We ran r2SCAN+rVV10 on MgCa₂Sb₂ (space group Cmc2₁) and found that its phonon cut-off frequency ν_max is 298 cm^-1, its ω_LO,max at Γ is 290 cm^-1, its average phonon wavenumber is 147 cm^-1, its Debye temp. (from avg. phonon frequency) is 281 K, its widest gap in the phonon density of states is 14 cm^-1 and its vibrational zero-point energy is 27.3 meV/atom.
We ran DFT-r2SCAN on KBS₂ (space group R-3c) and found that its phonon cut-off frequency ν_max is 952 cm^-1, its average phonon wavenumber is 308 cm^-1, its Debye temp. (from avg. phonon frequency) is 592 K, its widest gap in the phonon density of states is 304 cm^-1, its vibrational zero-point energy is 57.3 meV/atom and its c_v at 298 K is 0.699 kJ/(kg K).
We ran r2SCAN+rVV10 on GeP₂ (space group Pbam) and found that its phonon cut-off frequency ν_max is 438 cm^-1, its average phonon wavenumber is 257 cm^-1, its Debye temp. (from avg. phonon frequency) is 493 K, its widest gap in the phonon density of states is 41 cm^-1, its vibrational zero-point energy is 47.8 meV/atom and its c_v at 298 K is 0.481 kJ/(kg K).
We ran DFT-r2SCAN on Ti5Si3 (space group I4/mcm) and found that its phonon cut-off frequency ν_max is 458 cm^-1, its average phonon wavenumber is 264 cm^-1, its Debye temp. (from avg. phonon frequency) is 506 K, its widest gap in the phonon density of states is 35 cm^-1, its vibrational zero-point energy is 49.0 meV/atom and its c_v at 298 K is 0.534 kJ/(kg K). In the lab, Ti5Si3 (P63/mcm) shows a Debye temperature of 506 K.
We ran r2SCAN+rVV10 on Bi₂ZnMg₂ (space group Ibam) and found that its phonon cut-off frequency ν_max is 233 cm^-1, its average phonon wavenumber is 117 cm^-1, its Debye temp. (from avg. phonon frequency) is 224 K, its widest gap in the phonon density of states is 13 cm^-1, its vibrational zero-point energy is 21.7 meV/atom and its c_v at 298 K is 0.227 kJ/(kg K).
When Al₄CoZnO₈ (space group F-43m) is calculated with r2SCAN+U, the phonon cut-off frequency ν_max is 814 cm^-1, the ω_LO,max at Γ is 811 cm^-1, the average phonon wavenumber is 452 cm^-1, the Debye temp. (from avg. phonon frequency) is 867 K, the widest gap in the phonon density of states is 0 cm^-1 and the vibrational zero-point energy is 84.0 meV/atom.
We ran r2SCAN+U on FeMnSi₂O₆ (space group C2/c) and found that its phonon cut-off frequency ν_max is 1094 cm^-1, its ω_LO,max at Γ is 1094 cm^-1, its average phonon wavenumber is 457 cm^-1, its Debye temp. (from avg. phonon frequency) is 876 K, its widest gap in the phonon density of states is 93 cm^-1 and its vibrational zero-point energy is 84.9 meV/atom.
We ran DFT-r2SCAN on Ba5LaO6 (space group C2/m) (remark: may be too low, without LO-TO splitting) and found that its phonon cut-off frequency ν_max is 378 cm^-1.
When C₆H₁₂MnN₈O₄ (space group P-1) is calculated with r2SCAN+rVV10, the phonon cut-off frequency ν_max is 3329 cm^-1, the ω_LO,max at Γ is 3329 cm^-1, the average phonon wavenumber is 1036 cm^-1, the Debye temp. (from avg. phonon frequency) is 1987 K, the widest gap in the phonon density of states is 807 cm^-1 and the vibrational zero-point energy is 192.7 meV/atom.
When CaFeSnP₃O₁₂ (space group R3c) is calculated with r2SCAN+U, the phonon cut-off frequency ν_max is 1256 cm^-1, the ω_LO,max at Γ is 1256 cm^-1, the average phonon wavenumber is 483 cm^-1, the Debye temp. (from avg. phonon frequency) is 926 K, the widest gap in the phonon density of states is 271 cm^-1 and the vibrational zero-point energy is 89.8 meV/atom.
We ran r2SCAN+rVV10 on ZnCdSe₂ (space group Cm) and found that its phonon cut-off frequency ν_max is 239 cm^-1, its ω_LO,max at Γ is 239 cm^-1, its average phonon wavenumber is 139 cm^-1, its Debye temp. (from avg. phonon frequency) is 267 K, its widest gap in the phonon density of states is 0 cm^-1 and its vibrational zero-point energy is 25.8 meV/atom.
When Sn₃Sb₂Se₆ (space group P-3) is calculated with r2SCAN+rVV10 (remark: has imaginary modes; may be too low, without LO-TO splitting), the phonon cut-off frequency ν_max is 215 cm^-1.
We ran DFT-r2SCAN on TiTe₂O₆ (space group P2₁/c) and found that its phonon cut-off frequency ν_max is 886 cm^-1, its ω_LO,max at Γ is 881 cm^-1, its average phonon wavenumber is 352 cm^-1, its Debye temp. (from avg. phonon frequency) is 675 K, its widest gap in the phonon density of states is 69 cm^-1 and its vibrational zero-point energy is 65.5 meV/atom.
When Bi₂S₃ (space group C2/m) is calculated with r2SCAN+rVV10, the phonon cut-off frequency ν_max is 296 cm^-1.
We ran DFT-r2SCAN on NdSbO₄ (space group P2₁/c) and found that its phonon cut-off frequency ν_max is 777 cm^-1, its ω_LO,max at Γ is 777 cm^-1, its average phonon wavenumber is 357 cm^-1, its Debye temp. (from avg. phonon frequency) is 685 K, its widest gap in the phonon density of states is 0 cm^-1 and its vibrational zero-point energy is 66.4 meV/atom.
When AlInMnTe₄ (space group I-4) is calculated with r2SCAN+rVV10, the phonon cut-off frequency ν_max is 327 cm^-1, the ω_LO,max at Γ is 324 cm^-1, the average phonon wavenumber is 136 cm^-1, the Debye temp. (from avg. phonon frequency) is 260 K, the widest gap in the phonon density of states is 58 cm^-1 and the vibrational zero-point energy is 25.2 meV/atom.
When BiAgCaSr (space group F-43m) is calculated with r2SCAN+rVV10 (remark: may be too low, without LO-TO splitting), the phonon cut-off frequency ν_max is 176 cm^-1.
We ran r2SCAN+rVV10 on AuNa₂Sb (space group Cmcm) and found that its phonon cut-off frequency ν_max is 212 cm^-1, its ω_LO,max at Γ is 211 cm^-1, its average phonon wavenumber is 111 cm^-1, its Debye temp. (from avg. phonon frequency) is 214 K, its widest gap in the phonon density of states is 0 cm^-1 and its vibrational zero-point energy is 20.7 meV/atom.
When SnGaSr (space group P6₃/mmc) is calculated with DFT-r2SCAN, the phonon cut-off frequency ν_max is 199 cm^-1, the average phonon wavenumber is 116 cm^-1, the Debye temp. (from avg. phonon frequency) is 223 K, the widest gap in the phonon density of states is 17 cm^-1, the vibrational zero-point energy is 21.7 meV/atom and the c_v at 298 K is 0.263 kJ/(kg K).
When wurtzite InP (space group P6₃mc) is calculated with r2SCAN+rVV10, the phonon cut-off frequency ν_max is 346 cm^-1, the ω_LO,max at Γ is 343 cm^-1, the average phonon wavenumber is 207 cm^-1, the Debye temp. (from avg. phonon frequency) is 397 K, the widest gap in the phonon density of states is 128 cm^-1 and the vibrational zero-point energy is 38.5 meV/atom. In experiments on InP (F-43m), the Debye temperature is 425 K (quoted as acoustic-phonon Debye temperature, approximate). In experiments on InP (zincblende, F-43m), the zone-centre LO phonon is 345 cm⁻¹.
We ran r2SCAN+rVV10 on Al₂BaCl₈ (space group P2/c) and found that its phonon cut-off frequency ν_max is 537 cm^-1, its ω_LO,max at Γ is 537 cm^-1, its average phonon wavenumber is 194 cm^-1, its Debye temp. (from avg. phonon frequency) is 373 K, its widest gap in the phonon density of states is 132 cm^-1 and its vibrational zero-point energy is 36.2 meV/atom.
When NiPbIO₆ (space group P312) is calculated with DFT-r2SCAN (remark: may be too low, without LO-TO splitting), the phonon cut-off frequency ν_max is 712 cm^-1.
When RuNiF₆ (space group R-3) is calculated with r2SCAN+U, the phonon cut-off frequency ν_max is 674 cm^-1, the ω_LO,max at Γ is 673 cm^-1, the average phonon wavenumber is 305 cm^-1, the Debye temp. (from avg. phonon frequency) is 585 K, the widest gap in the phonon density of states is 58 cm^-1 and the vibrational zero-point energy is 56.7 meV/atom.
When DyNiB4 (space group I4/mmm) is calculated with DFT-r2SCAN, the phonon cut-off frequency ν_max is 1142 cm^-1, the average phonon wavenumber is 481 cm^-1, the Debye temp. (from avg. phonon frequency) is 922 K, the widest gap in the phonon density of states is 28 cm^-1, the vibrational zero-point energy is 89.4 meV/atom and the c_v at 298 K is 0.367 kJ/(kg K).